strontium copper oxide (Sr2CuO4), (001) surface slab, ~12 Å thick, indexed on the ordered crystal's axes, outermost Sr replaced by Pb | LDA | work function Φ: 5.2 eV
trigonal FeLiSSe (P3m1, No. 156), (11-20) surface, 5.3 Å slab | GGA-PBEsol (remark: doubtful) | work function Φ: 4.8 eV
BaZn2Sn2 intermetallic, (100) surface slab, roughly 7 Å in thickness, outermost Ba sites occupied by Cs | WC | work function Φ: 3.4 eV
B20 CoSi (P213), (001) surface, 8.8 Å film | RPBE | work function Φ: 4.4 eV; vs lab value: CoSi (P213): work function 4.87 eV (polycrystal)
Nb2Se3S, free-standing 2D crystal | GGA-PBEsol | work function Φ: 5.7 eV
orthorhombic NiPdGeSi (Pmn21, No. 31), (010) surface, 10.9 Å slab | GGA-PBE | work function Φ: 4.6 eV
orthorhombic PdPtGeSi (Pmn21, No. 31), (100) surface, 3.6 Å slab | PBE+SOC | work function Φ: 4.8 eV
rhombohedral TiGePTe2 (R3m, No. 160), free-standing 2D crystal, 3-layer-thick film | LDA (remark: doubtful) | work function Φ: 5.1 eV